crystal & space group & system & method & remark & result \\
\hline
a-InGaZnO (In:Ga:Zn = 1:3:2) & - & O atom (of a hydroxyl; neighbours Ga at 1.83 Å (which has 4 O), Zn at 1.92 Å (4 O); H at 0.981 Å; 0.98 Å from the defect) at interstitial H (charge +1; as a hydroxyl; nearest metals Ga at 2.4 Å, Zn at 2.6 Å, Ga at 2.7 Å, Ga at 2.9 Å and Zn at 3.0 Å), 1 eV broadening applied, energy calibrant: measured ZnO peak & r²SCAN with a full core hole & such values missed their lab check; a learned potential made the glass & onset of the O K-edge absorption (where the cross-section reaches 0.25 Mb) 534.44 eV; centroid of the O K-edge absorption (over 528 to 548 eV) 539.78 eV; peak energy of the O K-edge absorption (1st of 2 peaks) 537.5 eV; peak energy of the O K-edge absorption (2nd of 2 peaks) 545.5 eV \\
amorphous In-Zn oxide (In:Zn = 2:1) & - & Zn atom (bonded to 5 O; to 4 O without the defect; 2.88 Å from the defect) at interstitial H (charge -1; as a hydroxyl; nearest metals Zn at 2.4 Å, Zn at 2.7 Å, Zn at 2.7 Å, In at 2.8 Å and In at 2.9 Å) & HSE06 on r²SCAN geometries & such values missed their lab check; a learned potential made the glass; it may ionize in a larger cell; metals trap two of the electrons, and in HSE06 such forms are almost never as stable as charge +1; includes a lasting rearrangement of the glass & quadrupole coupling C_Q of ⁶⁷Zn 17.6 MHz \\
O2 Sn1 & P42/mnm, no. 136 & rutile-type structure, shear on (110) along [001], other stresses relaxed & PBEsol & the same calculation in r2SCAN missed its lab check & ideal shear strength (first peak of the true stress) 18.6 GPa \\
reaction IrCl(CO)3* → IrCl(CO)2* + CO* on Si-terminated IrSi(011) (axes b < a < c) precovered with 19.1 Ir per nm² & - & cell cross-section 1.57 nm^2 & rev-vdW-DF2 & - & Ir-C distance in the transition state (breaking bond) 2.38 Å; magnitude of the transition state's imaginary frequency (rigid slab) 111 cm-1; net Bader charge on the adsorbate in the transition state -0.35 e; zero-point correction to the forward barrier -0.01 eV \\
clean wurtzite ZnO(10-10) & - & ordered monolayer of the thiol C7H8S (R-SH → RS* + H*, R = benzyl, H* on a surface anion) & BEEF-vdW on rev-vdW-DF2 geometries & not checked against measurements; a small difference, which magnifies errors & reaction energy per added molecule (on going from 2.39 to 2.98 per nm², negative if favourable) -1.9 eV; reaction energy per added molecule (on going from 2.98 to 3.98 per nm², negative if favourable) -1.7 eV \\
an As dangling bond (backed by two Ga and one In) with added Cl near the interface of Al2O3 on In0.5Ga0.5As(110) & - & 1.0 Å into the In0.5Ga0.5As from interface 2, the lower (110) face of In0.5Ga0.5As against Al2O3 & r2SCAN & one site in one model; one charge is only metastable; a lower structure may be missing; the passivant doesn't stay bonded at the defect; the defect moves or rebonds away from this site; the same calculation in HSE06 missed its lab check & transition level above valence band of In0.5Ga0.5As (-1/-2) 0.69 eV \\
WSi2 & - & large monolayer island on the (110) surface, C11b structure, unreconstructed, Wulff shape at 0 K from the step along [1-10], the step along [1-11], the step along [3-31] and the step along [001] & r²SCAN+rVV10 on rescaled PBEsol geometries & this method missed its lab check; not converged with the slab's thickness or the k-mesh; the unreconstructed terrace may be unstable against steps; sensitive to numerical error, as the lowest step costs so little & ratio of the island's greatest width to its least 269.73; share of the island's perimeter (taken by the step along [1-10]) 100 %; share of the island's perimeter (taken by the step along [1-11]) 0.0 %; share of the island's perimeter (taken by the step along [3-31]) 0.0 %; share of the island's perimeter (taken by the step along [001]) 0.0 % \\
unmodified AlN (10-10) surface & - & ordered monolayer of the alcohol C4H10O (R-OH → RO* + H*, R = butyl, H* on a surface anion), molecules packed at 4.32 per nm², 2 to a cell & rev-vdW-DF2 & this kind of calculation missed its lab check & monolayer thickness (from the uncoated surface's top atom to the molecules', not counting H) 5.2 Å \\
reaction of adsorbed Al(CH3)3 with adsorbed NiCl2 to form adsorbed Al(CH3)3Cl and NiCl on Ni(111) & - & - & harmonic transition-state theory on RPBE//rev-vdW-DF2 & only an estimate, as no saddle converged & log10 of the forward rate constant in s⁻¹ (200 °C, per site at unit coverages) 4.6; log10 of the forward rate constant in s⁻¹ (300 °C, per site at unit coverages) 5.8; log10 of the forward rate constant in s⁻¹ (400 °C, per site at unit coverages) 6.7 \\
Ga1 N1 & - & Os dopant on a Ga site, charge +3, spin 1, about C3v symmetry, nucleus: Ga with 4 N at 1.94 to 1.96 Å, 4.55 Å from the atom with the most spin, mean of 3 alike & r²SCAN on HSE06 geometries & - & net spin on the atom (in its Voronoi cell) 0.001 electrons \\
clean Al(111) + 10.9 O/nm² & - & recoil ejection of Al from the surface, kick along the outward normal to Al, 9 Al-Al and 3 Al-O bonds to the surface, 0.68 Å below the highest atom, 0.83 nm² cell at 0 K & RPBE on r²SCAN geometries & the same calculation in r2SCAN missed its lab check on differences between elements' cohesive energies & frozen-atom removal energy (to take neutral Al far away with every atom frozen) 6.62 eV \\
amorphous In-Ga-Zn oxide (In:Ga:Zn = 3:2:1) & - & H atom (neighbours Ga at 1.71 Å (which has 4 O), In at 1.95 Å (5 O); nearest O at 2.44 and 2.73 Å; H at 2.10 Å) at an O vacancy holding two H (charge 0; as two H on metals; the missing O was bonded to 1 In and 2 Ga; nearest metals Ga at 2.1 Å, In at 2.1 Å, Ga at 2.4 Å, Ga at 3.2 Å and In at 3.7 Å) & LAK on r²SCAN geometries & such values missed their lab check, which had only other elements; a learned potential made the glass & quadrupole coupling C_Q of ²H 0.060 MHz; field-gradient asymmetry η 0.34 \\
O diffusion along the Σ19 (116)[1-10] symmetric tilt grain boundary in bcc W & - & - & r2SCAN & this method missed its lab check & activation energy including any defect formation (along [1-10]) 1.12 eV; activation energy including any defect formation (along [33-1]) 3.54 eV; activation energy in the easiest direction minus the bulk's 0.95 eV; activation energy in the easiest direction minus the bulk's, plus the segregation energy -2.66 eV \\
vapor-phase silylation Pt(CH3)2(1,5-cod) + Si2Cl6 → Pt(SiCl3)(CH3)(1,5-cod) + SiCl3CH3 & - & cod: 1,5-cyclooctadiene & ωB97X-D3(BJ) & - & transition-state entropy at 298 K and 1 bar (relative to the separated reactants, singlet path, step 1 of 2) -215.5 J/(mol K); zero-point contribution to the transition-state enthalpy (relative to the separated reactants, singlet path, step 1 of 2) 10.0 kJ/mol \\
short-circuited Mo(110)/Hf0.5Zr0.5O2(001)/Mo(110) capacitor with a polar Pca2_1 film & - & N = 8 cation planes, ordered alloy, bcc Mo strained to the film, abrupt monodomain model, polarization counted from cubic fluorite, pointing away from the bottom interface, one added H between cation planes 4 and 5 counted up from the bottom, one per 79 Å², neutral supercell & r²SCAN+rVV10 & not checked against measurements; includes a change in the film far from the defect & formation energy of the added H (relative to H2 at 0 K, uncorrected) 1.25 eV \\
aqueous [TiO(C3H3O4)(H2O)3]⁺ & - & distorted octahedral, singlet, ligand bound by 2 carboxyl O, protonated at carboxyl O; ligand, in any protonation state: malonate & B3LYP-D4/C-PCM with no outer waters & - & shortest bond length from Ti to the ligand's carboxyl O 1.947 Å; longest bond length from Ti to the ligand's carboxyl O 2.365 Å; bond length from Ti to oxo 1.627 Å; shortest bond length from Ti to water 2.095 Å; longest bond length from Ti to water 2.107 Å \\
In2O3 in the amorphous state & - & O atom (bonded to 4 In; 2.74 Å from the defect) at an O vacancy with one H 3.8 Å away (charge -1; as H on metal; the missing O was bonded to 3 In; the metals nearest to the vacant site are In at 1.8 Å, In at 1.9 Å, In at 2.2 Å, In at 3.5 Å and In at 3.5 Å) & r2SCAN & not checked against measurements; a learned potential made the glass; it may ionize in a larger cell; metals trap two of the electrons, and in HSE06 such forms are almost never as stable as charge +1; without the cell's charged background, about 0.2 eV higher per unit of positive charge; with the core hole its sign may differ & initial-state O 1s binding-energy shift (relative to its element's mean in the defect-free film) 0.46 eV; initial-state O 1s binding-energy shift (relative to the same atom without the defect) -0.07 eV \\
initially bare CoSi2(111), ending in a Si-Co-Si trilayer, after adsorbing 8.2 I per nm² & - & removal of one surface atom as SiI4(g), 1.10 nm² cell & r²SCAN+rVV10 & not checked against measurements; an upper bound & removal energy (at the easiest site found, with any ligands taken from the surface) 3.87 eV \\
α-cristobalite SiO2(101) surface with 4.9 single silanol groups per nm² & - & Si atom (in C10H28GeO2SbSi2; bonded to 3 C and Sb; one of 2 alike) of the adsorbed product of the step O-Ge(OEt)3* + Sb(SiMe3)3 → O-Ge(OEt)2(Sb(SiMe3)2)* + SiMe3(OEt) (earlier: Ge(OEt)4 binds at O-H and loses OEt as EtOH), surface coverage 0.61 nm⁻² & HSE06 ΔSCF on r²SCAN+rVV10 geometries & not checked against measurements; the product may have lower forms; less sure, as electrons probably drifted into a level that the hole pulls down & core-level Si 2p3/2 binding-energy shift (relative to Si bonded to 3 C and Sb in gaseous Sb(SiMe3)3) 0.50 eV \\
O4 Sn1 Zn2 & P4122, no. 91 & B dopant on an O site, Wyckoff site 8d, coordinated by 2 Zn and 2 Sn at an average distance of 2.11 Å & HSE06 & a lower state may be missing; an unsure finite-size correction; the host's gap may be too narrow & transition level above valence band (+5/+3) 1.49 eV; transition level below conduction band (+5/+3) 1.82 eV \\
dissociation of adsorbed AlI into adsorbed Al and I on Al/Co-terminated CoAl(110) precovered with 6.6 O per nm² & - & cell cross-section 0.91 nm^2 & harmonic transition-state theory on RPBE//rev-vdW-DF2 & any barrier to entering the layer is left out & log10 of the reaction probability per collision from the gas (300 °C, if the layer doesn't block it) 0.0 \\
wet-etch step in which aqueous HF2⁻ with NH4⁺ cleaves the Ge-Ge bond of GeH2(OH)-GeH3 (cluster model of Ge) & - & with 3 extra waters treated explicitly, 1 mol L⁻¹ preassembled etchant, via an associative path other than the lowest path identified & ωB97M-V/SMD//B3LYP-D4 & this method missed its lab check; rough, as a constrained structure stands in for a saddle; ωB97M-V's barriers for Ge and SiGe are far above those from measured etch rates & Gibbs energy barrier at 25 °C (largest rise from the reactants or any minimum reached first) 132.4 kJ/mol \\
reaction Rh(CH2CHCHCH2)(Cp)* + O* → Rh(cyclo[CCHCHCHCH])(CH2CHCHCH2)* + OH* on Rh(111) precovered with 10.2 O per nm² & - & cell cross-section 1.57 nm^2 & rev-vdW-DF2 & the barrier may be too high, as the path starts above the reactants' lowest state & C-H distance in the transition state (breaking bond) 1.67 Å; H-O distance in the transition state (forming bond) 1.50 Å; magnitude of the transition state's imaginary frequency (rigid slab) 819 cm-1; net Bader charge on the adsorbate in the transition state -0.13 e; zero-point correction to the forward barrier -0.12 eV \\
Si(110):H, one H on each top Si atom, after substituting I for 2.4 H per nm² & - & removal of one surface atom as SiI(g), 1.25 nm^2 surface supercell & r²SCAN+rVV10 & not checked against measurements; an upper bound & removal energy (at the easiest site found, with any ligands taken from the surface) 5.74 eV \\
gas-phase protolysis Ni(CH2CHCH2)Cp + CH3CH2OH → Ni(CH2CHCH2)(CH3CH2O) + CpH & - & - & ωB97X-D3(BJ) & - & Ni-O distance (new bond in the first product) 1.74 Å; Ni-O Mayer bond order (new bond in the first product) 0.89; Hirshfeld charge on the Ni in the first product 0.19 e; H-C distance (new bond in the second product) 1.11 Å; H-C Mayer bond order (new bond in the second product) 0.92 \\
Al3O3N in the amorphous state & - & reaction Al-O + HCl → Al-Cl + H-O of one molecule with one Al-O bond, one site selected as typical, initial bond length 1.72 Å, attacked Al linked to 3 O and 1 N, leaving-group O to 3 Al at 109° and 144° to the bond being broken & r²SCAN+rVV10 & a learned potential made the glass; the molecule falls apart with no barrier; the attacked bond doesn't fully break & calculated gap of the cell at Γ (in the product) 3.55 eV \\
amorphous In-Ga oxide (In:Ga = 1:5) & - & O atom (bonded to 3 Ga; 3.46 Å from the defect) at an O vacancy (charge +2; the missing O was bonded to 3 Ga; nearest metals Ga at 2.1 Å, Ga at 2.5 Å, Ga at 2.8 Å, Ga at 3.1 Å and Ga at 3.2 Å) & LAK on r²SCAN geometries & such values missed their lab check; a learned potential made the glass & quadrupole coupling C_Q of ¹⁷O 4.72 MHz \\
zinc-blende GaP & F-43m & Cd on Ga's site next to a vacancy of Ga, in its lowest form at each charge & HSE06 & the pair may not be bound; not checked against measurements & transition level above valence band (-3/-4) 1.70 eV \\
Al(CH3)2Cp adsorbed on Al/Ru-terminated RuAl(110) & - & - & rev-vdW-DF2 & an adsorbate's ring lies on the surface, and has nearly left its metal; some starts fell apart, so it may be short-lived & zero-point energy change on adsorption -0.06 eV; work function change on adsorption (one adsorbate per 1.01 nm²) -0.83 eV; highest harmonic wavenumber of the adsorbate 3075 cm-1 \\
first intermediate in the aqueous oxidation of the Si-Si bond of SiHF2-SiH3 (a cluster model of silicon) by H2O2 with F⁻ & - & 3 further explicit waters, etchant at 1 mol/L, its parts already together, multistep oxidation; at this point: adduct & ωB97M-V/SMD//B3LYP-D4 & - & Si-Si Wiberg bond order (bond to the leaving group) 0.92; intrinsic atomic orbital charge on the central Si 1.30 e; intrinsic atomic orbital charge on the leaving Si 0.31 e; Si-O Wiberg bond order (new bond) 0.35 \\
P migration along the Σ9 (114)[1-10] symmetric tilt GB of bcc Mo & - & - & r2SCAN & this method missed its lab check & activation energy including any defect formation (along [1-10]) 1.57 eV; activation energy including any defect formation (along [22-1]) 3.42 eV; activation energy in the easiest direction minus the bulk's -2.47 eV; activation energy in the easiest direction minus the bulk's, plus the segregation energy -4.59 eV \\
Ti on Si's site near the interface of Si4O5N2 on Si(001) & - & 1.5 Å into the amorphous Si4O5N2 from interface 2, at a site bonded to 1 N + 3 O & HSE06 & one site in one model & net spin moment (charge state -1) 1 μB; length of the Ti atom's shortest bond, to O (charge state -1) 1.859 Å; intrinsic atomic orbital (IAO) charge of the Ti atom (charge state -1) 1.33 e; largest Hirshfeld spin of one atom, on Ti (charge state -1) 0.85 μB \\